DFT results

Al_Ir at the Σ3 (111)[1$\bar{1}$0] STGB in CsCl-type IrAl, substituting on the most compressed Ir site, one antisite atom per 0.62 nm² / DFT (r2SCAN) (remark: not checked against measurements) / solute segregation energy, referenced to a substitutional site in bulk IrAl (negative values favour segregation) -0.95 eV
Ir substituting for Al at the metastable form of the coincidence interface of IrAl(110) with O-terminated α-quartz SiO2(0001), one antisite atom per 1.27 nm², matched at 10:6 surface cells, rotated by 0°, SiO2 strained by 1.4% and -0.6% / DFT (r2SCAN) (remark: not checked against measurements; an idealized interface, with no sites tried inside the SiO2; the partner has distorted; the clean interface may be only metastable; the host has moments that may be an artifact) / lowest segregation energy, referenced to a substitutional site in bulk IrAl (negative values favour segregation) -1.31 eV
Al substituting for Ir at the coincidence interface of IrAl(110) with Ta-terminated WC-type TaN(0001), one antisite atom per 1.14 nm², matched at 9:16 surface cells, rotated by 5.9°, TaN strained by -0.4% and -4.2% / RPBE (remark: not checked against measurements; an idealized interface, with no sites tried inside the TaN) / lowest segregation energy, referenced to a substitutional site in bulk IrAl (negative values favour segregation) -0.58 eV